The band of the O-H stretch of weakly hydrogen-bonded OH bonded to Si (one mode per cell) at the reacting site after the step O-Ru(C5H5)(CO)2* + H2O → O-Ru(OH)(CO)2* + CpH (earlier: RuCpEt(CO)2 binds at O-H and loses Et as C2H6) on alpha-cristobalite SiO2 (101) surface carrying 4.9 × 10¹⁴ single silanols/cm² (cell covering 1.6 square nanometres) was studied in r²SCAN+rVV10 (remark: the product may have lower forms), where its mean length of the stretching bonds equals 0.968 Å, its Cartesian force constant between the bond's two atoms (along the bond) equals 47.3 eV/Å² and its hydrogen-bond length from H to O equals 2.41 Å.